Computed values

When Sc2AlCrO6 in R3 is calculated with r2SCAN+U, the formation energy per atom is -3.4 eV atom⁻¹. We ran r2SCAN+rVV10 on C36H38N4O2 in C2 and found that its formation energy per atom is -0.1 eV atom⁻¹. We ran r2SCAN+U+rVV10 on AgMnBr3 in C2/m and found that its formation energy per atom is -0.9 eV atom⁻¹. When Zr5Ir2 in C2/c is calculated with r2SCAN, the formation energy per atom is -0.6 eV atom⁻¹. When Rb2CuCl2F2 in Immm is calculated with r2SCAN, the formation energy per atom is -2.1 eV atom⁻¹. We ran r2SCAN on Na3LiZr2O6 in C2/m and found that its formation energy per atom is -2.8 eV atom⁻¹. When Cs2Cu3SnF12 in R-3m is calculated with r2SCAN, the formation energy per atom is -2.4 eV atom⁻¹. We ran r2SCAN on ZrRhSi in P21/m and found that its formation energy per atom is -1.1 eV atom⁻¹. When NH4BAsO4F in Cc is calculated with r2SCAN+rVV10, the formation energy per atom is -1.4 eV atom⁻¹. We ran r2SCAN on RuGa2Al6 in P-62m and found that its formation energy per atom is -0.2 eV atom⁻¹. We ran r2SCAN on TbZn in Pm-3m and found that its formation energy per atom is -0.4 eV atom⁻¹. We ran r2SCAN on Sc6Ru7Ga16 in Fm-3m and found that its formation energy per atom is -0.6 eV atom⁻¹. We ran r2SCAN on ordered Hf0.5Ti1.5Al in P-3m1 and found that its formation energy per atom is -0.3 eV atom⁻¹. When Sr3Zn in Pnma is calculated with r2SCAN, the formation energy per atom is -0.1 eV atom⁻¹. When Na2CeYO4 in P2/m is calculated with r2SCAN+U, the formation energy per atom is -3.0 eV atom⁻¹. When Li3TmAs2 in P-3m1 is calculated with r2SCAN, the formation energy per atom is -1.1 eV atom⁻¹. We ran r2SCAN on ordered Ba0.5Sr0.5O in R-3m and found that its formation energy per atom is -2.8 eV atom⁻¹. We ran r2SCAN on SrCu2OSe in Cmcm and found that its formation energy per atom is -1.2 eV atom⁻¹. When Ba5Ag2P in C2/c is calculated with r2SCAN, the formation energy per atom is -0.5 eV atom⁻¹. When HfPdZnAl in F-43m is calculated with r2SCAN, the formation energy per atom is -0.5 eV atom⁻¹. We ran r2SCAN on KNbWO6 in Ima2 and found that its formation energy per atom is -2.6 eV atom⁻¹. We ran r2SCAN+rVV10 on Fr2Zn2S3 in C2/m and found that its formation energy per atom is -1.1 eV atom⁻¹. We ran r2SCAN on Ca2Rh4Ga3Sn in P-4m2 and found that its formation energy per atom is -0.7 eV atom⁻¹. When Ni3Al5 in C2/c is calculated with r2SCAN, the formation energy per atom is -0.5 eV atom⁻¹. We ran r2SCAN on NpAuGa in P63/mmc and found that its formation energy per atom is -0.6 eV atom⁻¹. When Mg2Co5NiB2 in P4/mbm is calculated with r2SCAN, the formation energy per atom is 0.0 eV atom⁻¹. When CaLa12Y3 in P4/mmm is calculated with r2SCAN, the formation energy per atom is 0.0 eV atom⁻¹. We ran r2SCAN+rVV10 on TbHI2 in R3m and found that its formation energy per atom is -1.4 eV atom⁻¹. When C12H13CuN3O6 in P-1 is calculated with r2SCAN+rVV10, the formation energy per atom is -0.3 eV atom⁻¹. When KMgBe2F8 in P-1 is calculated with r2SCAN, the formation energy per atom is -3.2 eV atom⁻¹. When CaCuScS3 in Cmcm is calculated with r2SCAN, the formation energy per atom is -1.8 eV atom⁻¹. We ran r2SCAN on HfPd2Al5 in I4/mmm and found that its formation energy per atom is -0.7 eV atom⁻¹.